First-principles data

scheelite-type KTcO₄ (I4₁/a, #88), at 3 GPa
functional: GGA-PBE
volumetric change: -11.06 %

rhombohedral BaTiO3 (R3m), at 3 GPa
functional: GGA-PBE
volumetric change: -2.856 %

Ti2V3MoN6 (P3m1), at 10 GPa
functional: GGA-PBE
volumetric change: -3.030 %

trigonal hafnium titanium vanadium nitride HfTiVN₃ (P3m1, #156), at 4 GPa
functional: r²SCAN
volumetric change: -1.385 %

trigonal palladium nickel silicide PdNi₃Si₂ (P3̄m1, #164), at 6 GPa
functional: GGA-PBE
volumetric change: -2.995 %

trigonal Al₂NP (P3m1, #156), at 20 GPa
functional: GGA-PBE
volumetric change: -12.87 %

SnC3Si (R3m), at 4 GPa
functional: DFT-LDA
volumetric change: -2.020 %

tetragonal BaCaTiNbO₆ (P4mm, #99), at 15 GPa
functional: GGA-PBE
volumetric change: -7.399 %

hexagonal La-Cu compound LaCu₂ (P6/mmm, #191), at 3 GPa
functional: GGA-PBE
volumetric change: -4.186 %

tetragonal HfGeO₄ (I4₁/a, #88), at 5 GPa
functional: r²SCAN
volumetric change: -1.974 %

trigonal aluminum zirconium carbide Al₄ZrC₄ (P3̄m1, #164), at 16 GPa
functional: r²SCAN
volumetric change: -7.221 %

BiSbO4 (P-4m2), at 12 GPa
functional: GGA-PBE
volumetric change: -8.417 %

hexagonal Ir-Cu-Al compound IrCuAl₆ (P6̄m2, #187), at 6 GPa
functional: GGA-PBE
volumetric change: -4.681 %

hexagonal copper scandium oxide CuScO₂ (P6̄m2, #187), at 5 GPa
functional: GGA-PBEsol
volumetric change: -3.125 %

rhombohedral ordered Mg₀.₅Cd₀.₅SnO₃ (R3, #146), at 5 GPa
functional: GGA-PBEsol
volumetric change: -3.276 %

rhombohedral calcium cobalt zirconium oxide CaCo₂ZrO₆ (R32, #155), at 1.5 GPa
functional: GGA-PBEsol
volumetric change: -0.688 %